Calculated properties

optPBE-vdW gives Sc2HgSeTe3 (space group P1) an atomic volume of 36.0 Å³ per atom.
rev-vdW-DF2 gives Ba<sub>2</sub>SrCa<sub>7</sub>Zn<sub>2</sub> intermetallic (space group I4mm) (lattice fixed to that of Ba<sub>2</sub>SrCa<sub>7</sub>Mg<sub>2</sub>) a calculated electronic band gap of 0.00 eV.
LDA gives barium gallium telluride (BaGa<sub>2</sub>Te<sub>4</sub>) (space group P4/nbm) a formation energy per atom of -0.76 eV atom⁻¹.
HSE06 predicts that Pb<sub>4</sub>SnSTe<sub>4</sub> (space group R-3m) ((10-10)-plane biaxial strain: -1%) has a calculated E<sub>g</sub> (direct) of 0.750 eV, a strain energy E<sub>s</sub> of 1.595 meV atom⁻¹ and a half-trace of the in-plane stress tensor (compression negative) of -0.787 GPa.
HSE06 gives HfRuRhIn (space group F-43m) a lowest zone-center optical phonon frequency (negative if imaginary) of 158.6 cm^-1.
HSE06 gives Ti2CO (space group R3m) an electronic density of states near the Fermi level (within about 0.2 eV) of 0.099 states/eV per atom, a Voigt–Reuss–Hill shear modulus of 157.1 GPa, a VRH-averaged elastic modulus E of 388.8 GPa, an elastic modulus C<sub>11</sub> of 500.6 GPa, an elastic modulus C<sub>12</sub> of 121.1 GPa and an elastic modulus C<sub>13</sub> of 104.8 GPa.
PET-MAD-S 1.6+D3(BJ) (machine-learned potential) predicts that LiIO3 (space group P63) (at 10 GPa) has an average lattice thermal conductivity at 300 K of 6.834 W/(m K), an in-plane (⊥ c) lattice thermal conductivity at 300 K of 6.393 W/(m K), a c-axis κ<sub>lat</sub> at 300 K of 7.718 W/(m K) and a direction-averaged lattice contribution to the thermal conductivity at 300 K with every element isotopically pure of 6.852 W/(m K). In experiments on LiIO3 (P63) at ambient pressure, the thermal conductivity is 1.27 W/(m K) (in the basal plane, 300 K). In experiments on LiIO3 (α, P63) at ambient pressure, the thermal conductivity is 1.27 W/(m K) (single crystal, in the basal plane) and the thermal conductivity is 0.65 W/(m K) (single crystal, along c).
PET-MAD-S 1.6+D3(BJ) (machine-learned potential) predicts that InSbS<sub>3</sub> (space group C2/m) has a formation energy per atom of -0.54 eV atom⁻¹.
MACE-MPA-0 (machine-learned potential) gives Rb<sub>2</sub>MgSiO<sub>4</sub> (space group I-42m) (remark: without LO-TO splitting) an ω<sub>max</sub>(Γ) of 825 cm^-1.
LDA (VWN) gives PdAuNiSn2 (space group P3m1) an electronic density of states near the Fermi level (within about 0.2 eV) of 0.417 states/eV per atom.
r2SCAN+D3(BJ) predicts that Cs<sub>6</sub>OSe<sub>2</sub> (space group P-3m1) (lattice fixed to that of Cs<sub>6</sub>OPo<sub>2</sub>) (remark: without LO-TO splitting) has an ω<sub>max</sub>(Γ) of 215 cm^-1.
rMS-RPBEl predicts that ScAgCuSi (space group F-43m) has an electronic density of states near the Fermi level (within about 0.2 eV) of 0.302 states/eV per atom and an average Fermi velocity of 7.844 10⁵ m/s.
r²SCAN gives B2 TiCu (space group Pm-3m) (remark: without LO-TO splitting) an ω<sub>max</sub>(Γ) of 208 cm^-1.
PBEsol gives Nb<sub>8</sub>Al intermetallic (space group Fmmm) a lowest zone-center optical phonon frequency (negative if imaginary) of 99.51 cm^-1.
PBEsol gives Y<sub>2</sub>PdAg intermetallic (space group P4/mmm) an electronic density of states near the Fermi level (within about 0.2 eV) of 0.767 states/eV per atom, an average Fermi velocity of 5.209 10⁵ m/s, a Voigt–Reuss–Hill shear modulus of 28.81 GPa, a VRH-averaged elastic modulus E of 77.75 GPa, an elastic modulus C<sub>11</sub> of 118.8 GPa and an elastic modulus C<sub>12</sub> of 71.41 GPa.
HSE06 predicts that titanium orthosilicate (TiSiO<sub>4</sub>) (space group P6<sub>3</sub>mc) has a calculated E<sub>g</sub> (direct) of 5.826 eV.